DFT results

Task: estimate the r²SCAN, with faces that a learned potential relaxed and DFT didn't result for Ca$_3$Gd$_{10}$Zr$_3$S$_{24}$ (P2/m).
Answer: formation energy of a 5 nm nanoparticle from MLIP-relaxed slabs (no DFT relaxation) -1.984 eV atom⁻¹